Task: estimate the r²SCAN result for KAlPH [P6₃mc].
Answer: formation energy -0.6 eV per atom

Task: estimate the r2SCAN+rVV10 result for C₁₂H₈Br₂CoN₄ [Pnnm].
Answer: formation energy 0.0 eV per atom

Task: estimate the r2SCAN+U result for SrCoPaO5 [C2/c].
Answer: formation energy -2.9 eV per atom

Task: estimate the r2SCAN+U result for Ba₃CrZr₂O₉ [C2/m].
Answer: formation energy -3.3 eV per atom

In the lab, K2MoCl6 (Fm-3m) shows a formation enthalpy of -1475 kJ/mol (single crystal, 298 K).
Task: estimate the r2SCAN+U+rVV10 result for K₂MoCl₆ [C2/m].
Answer: formation energy -1.7 eV per atom

Task: estimate the r²SCAN result for PdAg2Au2 [P-1].
Answer: formation energy -0.1 eV per atom

Q: What does r2SCAN+rVV10 give for elpasolite Cs₂NaTbCl₆?
A: The formation energy is -2.5 eV per atom.

Task: estimate the r²SCAN result for CaRh₄Ga₆ [P-6m2].
Answer: formation energy -0.6 eV per atom

Task: estimate the r2SCAN+rVV10 result for K₂MgSiSe₄ [I-42m].
Answer: formation energy -1.2 eV per atom

Q: What does r²SCAN give for TiPd₆Te [P4/mmm]?
A: The formation energy is -0.4 eV per atom.

Task: estimate the r²SCAN result for La3Pd4Si4 [Immm].
Answer: formation energy -1.0 eV per atom

Q: What does r²SCAN give for FrTl(SeO₄)₂ [R-3]?
A: The formation energy is -1.0 eV per atom.

Task: estimate the r²SCAN result for Dy₂MoO₆ [C2/c].
Answer: formation energy -3.2 eV per atom

Q: What does r²SCAN give for CaPdAl3 [Pnma]?
A: The formation energy is -0.6 eV per atom.

Q: What does r²SCAN give for FeGe₄P₄ [P1]?
A: The formation energy is -0.1 eV per atom.

Task: estimate the r2SCAN+rVV10 result for ordered Hg₀.₂₅Cd₀.₇₅Br₂ [R-3m].
Answer: formation energy -0.9 eV per atom

Task: estimate the r²SCAN result for K₄In₃RuO₈ [R-3m].
Answer: formation energy -1.6 eV per atom

Task: estimate the r²SCAN result for Ba₂Pd₃ZnGa₄ [P-4m2].
Answer: formation energy -0.6 eV per atom

Task: estimate the r2SCAN+U result for Ba₄Fe₃O₁₀ [I4/mmm].
Answer: formation energy -2.3 eV per atom

Q: What does r2SCAN+U give for Ra3CoNb2O9 [P-3m1]?
A: The formation energy is -3.0 eV per atom.

Task: estimate the r2SCAN+rVV10 result for C₁₄H₁₁Cl₃N₄O₂ [P-1].
Answer: formation energy -0.2 eV per atom

Q: What does r²SCAN give for Er₅Pt₄ [Pnma]?
A: The formation energy is -1.3 eV per atom.

Q: What does r2SCAN+U+rVV10 give for NaNiAl₃Cl₁₂ [P2₁/c]?
A: The formation energy is -1.7 eV per atom.

Q: What does r2SCAN+U+rVV10 give for CuMnCl6 [C2/m]?
A: The formation energy is -0.8 eV per atom.